Computed values

Crystal  Symmetry  Case  Theory  Remark  Result
orthorhombic P  No. 64  black-phosphorus-type structure, axes a < c < b, in tension along [001], other stresses relaxed  r2SCAN+rVV10  -  energy relative to the unstrained structure at 1% tensile strain 0.3 meV per atom; energy relative to the unstrained structure at 2.5% tensile strain 1.9 meV per atom; energy relative to the unstrained structure at 5% tensile strain 7.6 meV per atom; energy relative to the unstrained structure at 7.5% tensile strain 16.9 meV per atom; energy relative to the unstrained structure at 10% tensile strain 29.2 meV per atom; energy relative to the unstrained structure at 12.5% tensile strain 44.4 meV per atom
β-Si3N4 (0001) facet functionalized with OH at 6.0/nm² and NH at 6.0/nm²  -  surface O atom (bonded to Si, and to Zn of the adsorbate; accepting an H bond from N; level with the adsorbate-free surface's top heavy atom) beside the adsorbed product of the step O-H* + ZnEt2 → O-ZnEt* + C2H6, coverage 0.67 per nm²  r2SCAN+rVV10  the surface is metastable, as it has a lower form; the product may have lower forms  bond distance R(O–Si) 1.60 Å; bond length between surface O and adsorbate Zn 1.79 Å; acceptor···H separation in the H bond accepted from N–H 2.12 Å
the reaction HCOOH* → CHOH* + O* on Ru(10-15) precovered with 1.2 dmbd per nm²  -  1.69 nm² cell, dmbd: 2,3-dimethylbutadiene  harmonic transition-state theory on rev-vdW-DF2  this method missed its lab check on clean surfaces' barriers; an adsorbed state may be short-lived  log10 of the forward rate constant in s⁻¹ at 200 °C 5.5; log10 of the forward rate constant in s⁻¹ at 300 °C 6.8; log10 of the forward rate constant in s⁻¹ at 400 °C 7.7
bond scission in adsorbed Si2H6 yielding SiH3SiH2* + H* on the Ni/Si termination of NiSi(010) (Miller indices for b < a < c)  -  -  RPBE//rev-vdW-DF2  not checked against measurements; an adsorbate has partly split  surface reaction energy ΔE, each adsorbate in its own cell -0.61 eV
hexagonal Ta2AlC  No. 194  F hopping between interstitial positions  PBEsol on rescaled r2SCAN geometries  not checked against measurements  classical (001) in-plane migration barrier (no ZPE) 1.46 eV; energy barrier to diffusion parallel to the (001) plane with zero-point vibrational energy from r2SCAN 1.46 eV
cubic ZnSe  -  Se antisite on the Zn site, net spin 0 μB at charge +2 and 1 μB at charge +1  DD-r2SCAN  -  trap level E_t − E_v (2+/+) 0.28 eV; trap depth E_c − E_t (2+/+) 2.53 eV
dissociation of adsorbed Si2H6 into adsorbed SiH3SiH2 and H on Br-covered, Si-terminated tetragonal MoSi2(112) (6.5 Br nm⁻²)  -  1.24 nm² cell  rev-vdW-DF2  this method missed its lab check on clean surfaces' barriers; the surface itself rearranges; the layer has a lower arrangement that the search missed  barrier height from the adsorbed reactant to the transition state 0.91 eV
the aqueous oxidation of the Si-Si bond of SiH3-SiH3 (a cluster model of silicon) by H2O2  -  2 further explicit waters, etchant at 1 mol/L, multistep oxidation  ωB97M-V/SMD//B3LYP-D4  this method missed its lab check  relative electronic energy of the pre-reactive complex (separated reactants set to zero) -13.5 kJ mol⁻¹; electronic energy of the first transition state (Si-O bond formation) relative to the separated reactants 76.6 kJ mol⁻¹; intermediate (bond intact) ΔE_el vs. infinitely separated reactants 69.9 kJ mol⁻¹; electronic energy of the second transition state relative to the separated reactants (Si-O forms, Si-Si breaks and O-O breaks) 80.8 kJ/mol; electronic energy change from the isolated reactants to the product complex -524.1 kJ mol⁻¹
reaction OH* → H* + O* on Al-terminated D023-ZrAl3(110)  -  -  r2SCAN+rVV10//rev-vdW-DF2  not checked against measurements  surface reaction energy ΔE, each adsorbate in its own cell -0.44 eV
cubic TaC  No. 225  freestanding 1.27-nm-diameter nanowire oriented along the [110] direction, 36 atoms per repeat, as Ta18C18  r²SCAN  not checked against measurements; magnetic here, unlike the bulk, perhaps spuriously  energy per atom relative to the bulk crystal at 0 K 0.706 eV/atom; excess energy normalized by the nominal surface area at 0 K 3.23 J m⁻²
Ta5N6  P63/mcm  Fe on Ta's site, the lowest of the inequivalent sites  optB86b-vdW on r2SCAN geometries  not checked against measurements  dissolution energy of Fe with elemental bulk Fe and Ta as reference states 1.75 eV
ZnSe (F-43m) with Br replacing 1.56% of the Se atoms (3.4×10²⁰ cm⁻³)  -  periodic array of neutral dopants, at the undoped r2SCAN lattice, no spin-orbit coupling  LAK on r2SCAN geometries  not checked against measurements  Fermi energy measured from the bottom of the conduction band 0.789 eV
tetragonal Ru2Al3  No. 139  pair made of an O interstitial defect and an Al vacancy, vacancy on the 2a Al site  GGA-PBEsol  not checked against measurements; a lower pair with a displaced host atom isn't counted; only metastable, as the same atoms are lower as a pair  formation energy relative to the most stable O site in the extreme Ru-rich limit, where a native defect has zero formation energy 2.02 eV; formation energy relative to the most stable O site in the extreme Al-rich limit, where a native defect has zero formation energy 5.01 eV; formation energy above that of the most favorable O site, for chemical potentials at the middle of their allowed range 3.20 eV
clean Ge(001)-2×1  -  reaction Si2Cl6(g) → Si2Cl5* + Cl* (dissociative adsorption; the two halves go to facing atoms of two dimer rows) at whichever two nearby dimer atoms give the lowest path (bare Ge and bare Ge), 2.56 nm² cell  r2SCAN+rVV10  this method missed its lab check on barriers  E_a from the start of the path 0.11 eV; TS energy vs. separated reactants -0.49 eV; activation energy for the back reaction 1.02 eV; energetic span δE, max(E_j − E_i) with state j after state i 0.11 eV
interstitial O near the a-HfO2/a-InGaZnO4 interface  -  0.0 Å into the amorphous HfO2 from interface 1, bonded to 2 O at charge +2, bonded to 1 Ga + 1 Hf + 1 Zn at charge -2  HISS  one site in one model; includes a wider rearrangement of the stack; the defect moves or rebonds away from this site; not converged with the cell's size; its depth differs with its charge; the same calculation in HSE06 missed its lab check  thermodynamic charge-state transition energy (0/-2) measured from the valence band top of amorphous InGaZnO4 1.99 eV
inward transport of atomic sulfur at the ZrSi2 (021) facet terminated by silicon  -  axes c < a < b, 1.6 S atoms/nm², from its most stable site on the surface to that up to 2.58 Å deep  BEEF-vdW on rescaled rev-vdW-DF2 geometries  not checked against measurements  overall ΔE‡ (no ZPE correction) 4.85 eV